r²SCAN run on 9R-BaGeO₃ in R3̄m, No. 166 finished: volume per atom = 13.1 Å³/atom
r²SCAN run on ScHf₂TiN₅ in Cm, No. 8 finished: volume per atom = 12.2 Å³/atom
r2SCAN+rVV10 run on CuMgScS₃ in P6₃mc, No. 186 finished: volume per atom = 18.0 Å³/atom
HSE run on Li₃(BF₄)F₂ in C2, No. 5 finished: volume per atom = 12.0 Å³/atom